First-principles data

silicon (Si), (Nᵢ + C_Si) complex, charge -1, Cs symmetry, local vibrational mode: the 3rd highest of 5
functional: RPBE at r²SCAN's lattice
harmonic vibrational frequency (64-site supercell, single k-point): 638 cm⁻¹

amorphous SiO₂ surface carrying 4.1 × 10¹⁴ OH/cm², gain peak (mostly the antisymmetric Si-O stretch of O bonded to two Si) in the infrared difference spectrum (after less before, reacting groups only, field normal to the surface, 20 cm-1 line width) of the step O-H* + SiMe3Cl → O-SiMe3* + HCl, simulation cell of 1.5 nm²
functional: r²SCAN+rVV10
remark: such values missed their lab check in r2SCAN+rVV10; one small patch, and a learned potential made the glass; the product may have lower forms
harm. freq.: 1129 cm⁻¹